orthorhombic (Pca2_1) Hf₀.₅Zr₀.₅O₂(111) ferroelectric capacitor with Ru(0001) electrodes at zero bias, 6 cation layers thick, ordered cation sublattice, hcp Ru matched to the film's in-plane cell, single-domain model with abrupt interfaces, polarization taken relative to cubic fluorite, Al-substituted first electrode plane at the top interface, polarization pointing away from that interface; PBEsol on r²SCAN+rVV10 geometries (remark: not checked against measurements); through-thickness electric field in the film (positive along P, negative against it): 5.5 MV/cm
orthorhombic (Pca2_1) HfO₂(111) ferroelectric capacitor with Ru(0001) electrodes at zero bias, 6 cation planes thick, hcp Ru strained to fit the film, abrupt single-domain model, polarization counted from cubic fluorite, with 1/2 O removed for each outermost cation at its top interface, polarized away from the top interface; LDA on r²SCAN+rVV10 geometries (remark: not checked against measurements); through-thickness electric field in the film (positive along P, negative against it): 2.4 MV/cm
orthorhombic (Pca2_1) Hf₀.₅Zr₀.₅O₂(001) ferroelectric capacitor with W(110) electrodes at zero bias, 8-cation-layer monodomain film, cation-ordered, sharp interfaces, bcc W electrodes strained to the film lattice, 1/6 excess O per terminal cation at the top interface, P referenced to cubic fluorite and directed toward the top electrode; PBEsol on r²SCAN+rVV10 geometries (remark: not checked against measurements); through-thickness electric field in the film (positive along P, negative against it): 2.3 MV/cm
orthorhombic (Pca2_1) Hf₀.₅Zr₀.₅O₂(001) ferroelectric capacitor with Mo(110) electrodes at zero bias, 8 cation layers thick, ordered alloy, bcc Mo strained to match the film, abrupt interfaces, single domain, polarization referenced to cubic fluorite; RPBE on r²SCAN+rVV10 geometries (remark: not checked against measurements); through-thickness electric field in the film (positive along P, negative against it): -0.4 MV/cm
orthorhombic (Pca2_1) HfO₂(001) ferroelectric capacitor with W(110) electrodes at zero bias, 8 cation planes thick, bcc W strained to fit the film, abrupt single-domain model, polarization counted from cubic fluorite, with 1 O added for each outermost cation at its top interface, polarized toward the top interface; TASK on r²SCAN+rVV10 geometries (remark: not checked against measurements); through-thickness electric field in the film (positive along P, negative against it): 0.2 MV/cm
zero-bias junction of FE Hf₀.₅Zr₀.₅O₂(001) (Pca2_1) with N-terminated TiN(111) on both sides, 8 cation planes thick, ordered alloy, rock-salt TiN strained to fit the film, abrupt single-domain model, polarization counted from cubic fluorite, with 1 O removed for each outermost cation at its top interface, polarized away from the top interface; PBEsol on r²SCAN+rVV10 geometries (remark: not checked against measurements); through-thickness electric field in the film (positive along P, negative against it): 11.3 MV/cm